Calculations on KCoIO6 (No. 149) (double counting: fixed, kelvin: 600) with PBEsol+DMFT at 600 K with a fixed double counting, paramagnetic yield a largest long-lived local moment along one axis in paramagnetic DMFT of 1.0 Bohr magnetons and a largest DMFT instantaneous local moment m_inst along the spin quantisation axis of 1.54 Bohr magnetons.

Measurements on TiP2 (phase not stated) find a density of 4.272 g/cm³ (X-ray). With DFT-PBEsol, we obtain for TiP2 (Pnma) a D_calc of 4.43 g/cm^3 and an electronic density of states at the Fermi level N(EF) of 0.23 per eV per atom.

With DFT-HSE06, we obtain for Pd6AuBi (No. 225) a calculated band gap Eg of 0.0 eV.

Calculations on LuY2Fe3Al3 (No. 166) with DFT-r2SCAN yield a maximum local magnetic moment of 2.59 Bohr magnetons, a saturation magnetisation μ_0M_s of 0.00 T, an absolute value of the spin polarization at EF of 0.0 % and an energy gain of the FM state over the most stable alternative spin configuration of -29 meV per magnetic atom.

Calculations on Na2Mn4CdP4 (No. 25) with DFT-r2SCAN yield a ΔHf of -0.6 eV per atom.

With r2SCAN+rVV10, we obtain for OsO2F (P212121) a maximum altermagnetic spin splitting of 0.14 eV, an average altermagnetic spin splitting of 0.020 eV and an energy of the lowest non-altermagnetic order relative to the lowest altermagnetic order of 78.0 meV per magnetic atom.

Calculations on C4S6 (No. 2) with r2SCAN+D4 yield a D_calc of 2.08 g/cm^3 and a decomposition energy ΔEd (compound minus competing phases) of 272 meV per atom.

With DFT-PBEsol, we obtain for La2CrReN6 (No. 225) a ΔHf of -0.9 eV per atom.

With DFT-r2SCAN, we obtain for RbZnP (No. 194) (gap: HSE06, wavelength: 589, thickness: 500) a calculated Kane parameter Ep for the transition across the lowest direct bandgap of 5.00 eV.

Calculations on Ru2ZnSi2 (No. 139) with DFT-r2SCAN yield an atomic volume of 15 A^3/atom.

With DFT-r2SCAN, we obtain for Cu2Cd(CN)4 (No. 12) a ΔHf of 0.3 eV per atom.

Calculations on CaHgPdF6 (R-3) with DFT-r2SCAN yield a magnetic moment per atom of 0.0 μB/atom.